Calculated properties

Compound & Space group & System & Method & Lowest zone-center optical phonon frequency (negative if imaginary) [cm^-1] \\
\hline
As$_{2}$Er$_{3}$S & P$\bar{3}$m1 & lattice parameters set to Sc$_{3}$As$_{2}$S values & SevenNet-l3i5 (machine-learned potential) & 89.91 \\